alpha-quartz silica, (C(Si)–Mg(Si)) defect complex, ground-state structure at each charge state q; DD-r2SCAN (remark: not checked against measurements); lowest principal elastic dipole moment at charge -2 and E_F = E_v (positive sign: defect expands the lattice) -5.5 eV; intermediate principal value of the elastic dipole tensor (positive = expansive) for charge state -2, Fermi level at the VBM -3.5 eV; largest elastic dipole eigenvalue at charge -2, Fermi energy at the valence-band maximum (positive if the lattice expands) 4.0 eV